DFT results

According to r2SCAN meta-GGA, Ag1 Au2 Sn1 (I-4m2) has an ab-plane ρ × λ of 11.76 10⁻¹⁶ Ω m² and a ρλ along the c-axis of 19.38 10⁻¹⁶ Ω m². At the SG4 level, Ni1 Ru2 (P-3m1) (at the lattice parameters of NiCu2) shows an ab-plane ρ × λ of 3.568 10⁻¹⁶ Ω m² and a ρλ along the c-axis of 4.545 10⁻¹⁶ Ω m². According to SG4, Pd (R-3m) has an ab-plane ρ × λ of 3.909 10⁻¹⁶ Ω m², a ρλ along the c-axis of 7.371 10⁻¹⁶ Ω m² and an energy relative to fcc of 19.25 meV atom⁻¹. At the DFT (PBEsol) level, Rh1 Ti2 W1 (P4/mmm) shows an ab-plane ρ × λ of 9.338 10⁻¹⁶ Ω m², a ρλ along the c-axis of 13.27 10⁻¹⁶ Ω m², a ν_H of 0.330, a longitudinal sound velocity v_l (polycrystalline) of 5.465 km s⁻¹, a polycrystalline transverse sound velocity of 2.752 km s⁻¹ and an elastic Debye temperature θ_D of 373.0 K. At the r2SCAN meta-GGA level, HfPtPd2 (I4/mmm) shows an ab-plane ρ × λ of 19.09 10⁻¹⁶ Ω m² and a ρλ along the c-axis of 12.56 10⁻¹⁶ Ω m². At the r2SCAN meta-GGA level, Pt (under uniaxial strain of +3% in the [001] direction) shows an ab-plane ρ × λ of 3.649 10⁻¹⁶ Ω m², a ρλ along the c-axis of 3.734 10⁻¹⁶ Ω m², an energy relative to the unstrained structure of 5.926 meV atom⁻¹ and a uniaxial normal stress (compression negative) of 4.461 GPa. According to DFT (PBEsol), Cu2 Ta1 W1 (P-6m2) has an ab-plane ρ × λ of 6.484 10⁻¹⁶ Ω m² and a ρλ along the c-axis of 13.56 10⁻¹⁶ Ω m². According to DFT (PBEsol), MoPt3Cu2 (P4/mmm) has an ab-plane ρ × λ of 7.381 10⁻¹⁶ Ω m², a ρλ along the c-axis of 15.46 10⁻¹⁶ Ω m², a ν_H of 0.312, a longitudinal sound velocity v_l (polycrystalline) of 4.862 km s⁻¹, a polycrystalline transverse sound velocity of 2.539 km s⁻¹ and an elastic Debye temperature θ_D of 352.6 K. According to DFT (PBEsol), B4 Mo1 Si1 (P6/mmm) has an ab-plane ρ × λ of 6.043 10⁻¹⁶ Ω m², a ρλ along the c-axis of 9.678 10⁻¹⁶ Ω m², a ν_H of 0.277, a longitudinal sound velocity v_l (polycrystalline) of 8.037 km s⁻¹, a polycrystalline transverse sound velocity of 4.462 km s⁻¹ and an elastic Debye temperature θ_D of 717.0 K. At the DFT (PBEsol) level, Hf1 Ti3 (Amm2) (remark: doubtful: it relaxed to a cell whose proportions differ from the given one's by over 8%) shows an ab-plane ρ × λ of 12.66 10⁻¹⁶ Ω m² and a ρλ along the c-axis of 14.96 10⁻¹⁶ Ω m². According to DFT (PBEsol), TaHfSi2P2 (P4mm) has an ab-plane ρ × λ of 16.84 10⁻¹⁶ Ω m², a ρλ along the c-axis of 56.93 10⁻¹⁶ Ω m², a ν_H of 0.269, a longitudinal sound velocity v_l (polycrystalline) of 5.798 km s⁻¹, a polycrystalline transverse sound velocity of 3.260 km s⁻¹ and an elastic Debye temperature θ_D of 433.3 K. According to r2SCAN meta-GGA, ScHfIr2 (I4/mmm) has an ab-plane ρ × λ of 33.58 10⁻¹⁶ Ω m² and a ρλ along the c-axis of 6.309 10⁻¹⁶ Ω m². According to BEEF-vdW, Ge1 Pd1 Rh1 Zn1 (P4mm) has an ab-plane ρ × λ of 11.09 10⁻¹⁶ Ω m² and a ρλ along the c-axis of 19.93 10⁻¹⁶ Ω m². According to DFT (PBEsol), Ag1 Au1 In2 (P-3m1) (at the lattice parameters of PdAuIn2) has an ab-plane ρ × λ of 8.439 10⁻¹⁶ Ω m². At the DFT (PBEsol) level, SrCa (R-3m) shows an ab-plane ρ × λ of 19.98 10⁻¹⁶ Ω m² and a ρλ along the c-axis of 19.81 10⁻¹⁶ Ω m². According to DFT (PBEsol), Hf3Ru2Ni (P4/mmm) has an ab-plane ρ × λ of 12.07 10⁻¹⁶ Ω m², a ρλ along the c-axis of 8.682 10⁻¹⁶ Ω m², a ν_H of 0.322, a longitudinal sound velocity v_l (polycrystalline) of 4.673 km s⁻¹, a polycrystalline transverse sound velocity of 2.396 km s⁻¹ and an elastic Debye temperature θ_D of 315.7 K.